DFT results

When the reaction Mo((CH3)3CN)2(CH3NCH2)(N(CH3)2)* → Mo((CH3)3CN)2(N(CH3)2)* + CH3NCH2* on Mo/N-terminated β-Mo2N(001) is calculated with r2SCAN+rVV10//rev-vdW-DF2 (remark: this method puts whole depositions too far uphill; the program warned about an electronic state), the energy change of the surface reaction, each species adsorbed on its own is -0.57 eV.

When the reaction CH2CNCH2* → CH2CN* + CH2* on Cu(111) is calculated with r2SCAN+rVV10//rev-vdW-DF2 (remark: not checked against measurements), the energy change of the surface reaction, each species adsorbed on its own is 0.47 eV.

When the breakup of surface-bound Al(CH3CH(CH3)O)I2 into surface-bound Al(CH3CH(CH3)O)I and one I adatom on aluminum-terminated gamma-TiAl(110) is calculated with RPBE//rev-vdW-DF2 (remark: this method puts whole depositions too far uphill), the energy change of the surface reaction, each species adsorbed on its own is 0.01 eV.

We ran optB88-vdW//r2SCAN+rVV10 on the reaction HfCl4 → HfCl3* + Cl* at a full inhibitor layer of 3-hexyne (bound by hexyne → C6H9* + ½ H2; 3.4 per nm²), less one molecule per cell, on bare Co(0001) surface (1.47 nm² periodic slab model) (remark: not checked against measurements) and found that its ΔE_r for forming the adsorbed products from the non-interacting reactants is -0.72 eV.

We ran r2SCAN+rVV10//rev-vdW-DF2 on the reaction Mo(Cp)* + H* → Mo* + CpH* on Si-terminated hexagonal MoSi2(10-11) (remark: this method puts whole depositions too far uphill) and found that its energy change of the surface reaction, each species adsorbed on its own is 2.20 eV.

When the surface reaction SiCl2F2(ads) → SiClF2(ads) + Cl(ads) on C49-TiSi2(021) with Si termination (lattice parameters a < c < b) is calculated with r2SCAN+rVV10//rev-vdW-DF2 (remark: not checked against measurements), the energy change of the surface reaction, each species adsorbed on its own is -1.20 eV.

When the reaction N2H4* → NH2NH* + H* on Mo(110) precovered with 7.1 F per nm² (1.12 nm² cell) is calculated with optB88-vdW//rev-vdW-DF2 (remark: not checked against measurements; the layer rearranges into a higher form than its reference, and a lower one may exist), the energy change of the surface reaction, each species adsorbed on its own is -0.59 eV.

We ran r2SCAN+rVV10 on the reaction Si-N + HF → Si-F + H-N of one molecule with one Si-N bond in amorphous Si2N2O (at one 1.73 Å bond picked for a low transition state, with the attacked Si bonded to 3 O and 1 N, and the leaving N to 3 Si at angles of 116° and 123° to the bond) (remark: this method missed its lab check on reaction energies; a learned potential made the glass; the attacked bond doesn't fully break) and found that its Δ_rE relative to the infinitely separated molecule and glass, negative if exoergic is -0.52 eV.